DFT results

Q: What does r2SCAN+rVV10+SOC give for C4H6N2S2Sn (Pmmn) (at 4 GPa)?
A: The electron effective mass is 0.83 m0.

Task: estimate the DFT-PBEsol result for TiMg2GeO6 (C2/m) (remark: doubtful).
Answer: electron effective mass 1.19 m0

Q: What does DFT (LDA) give for PtSn2S6 (P-3m1)?
A: The electron effective mass is 0.43 m0.

Q: What does r2SCAN+D3(BJ) give for C21H12OTe2 (P2/c)?
A: The electron effective mass is 2.02 m0.

Q: What does r2SCAN+D3(BJ) give for C2H8N4O3 (P2_1/c) (at 2 GPa) (remark: doubtful)?
A: The electron effective mass is 2.17 m0.

Task: estimate the MS-PBEl result for BaPbMnO4 (I4mm) (remark: doubtful).
Answer: electron effective mass 0.44 m0

Q: What does DFT-r2SCAN give for MgVF6 (Cm) (remark: doubtful)?
A: The electron effective mass is 6.77 m0.

Task: estimate the WC result for monoclinic zinc tungstate.
Answer: electron effective mass 1.37 m0